CaH2 (Fm-3m, No. 225)
functional: HSE06+BSE
median optical transition energy: 4.438 eV

HRhS2 (Pmn21, No. 31), biaxially strained by +0.8% in the (010) plane
functional: sX-LDA
theoretical Eg: 1.3 eV

PbCd2SnSe4 (C2, No. 5)
functional: PET-OMAD-S (machine-learned potential)
incompressibility: 57 GPa

Ta2Mo3 (C2/m, No. 12)
functional: DFT (LDA)
DOS near EF (about ±0.2 eV): 0.555 states/eV per atom

MgCu3 (Pmmn, No. 59)
functional: PET-MAD-S 1.6 (machine-learned potential)
VRH shear modulus G: 34.00 GPa
Hill-averaged Young's modulus: 90.95 GPa
Hill-averaged Poisson ratio: 0.338
longitudinal sound velocity vl (polycrystalline): 4.499 km/s
transverse sound velocity vt of the polycrystalline aggregate: 2.228 km/s
Debye temperature from elastic constants: 316.4 K

Si6CSn4Ge (P1), -1.5% biaxial strain in the (010) plane
functional: DFT-r2SCAN
largest Sn–ligand distance in the first coordination shell: 2.637 Å
strain perpendicular to the (010) plane: 0.808 %

Ga4TeSeS2, sheet, -1.5% uniaxial strain along a shortest lattice vector
functional: HSE06+D3(BJ)
remark: doubtful
E_vac − E_VBM: 5.8 eV

Ni3Au2AgSn2 (Amm2, No. 38)
functional: DFT-PBEsol
volume per atom: 16 A^3/atom

Ca2VCrF10 (P-1), at 6 GPa
functional: DFT-PBEsol
highest spin moment of any atom: 2.752 Bohr magnetons

NiZnC6N6 (Fm-3m)
functional: DFT-PBEsol
volume per atom: 19 A^3/atom

Eu2CN2O2 (P-3m1, No. 164)
functional: DFT-PBEsol
net magnetization: 1.7 μ_B/atom

Rb2SI4 (I4/mmm, No. 139), in the Rb2SBr4 lattice
functional: TASK
hole effective mass (harmonic mean over directions): 0.639 m0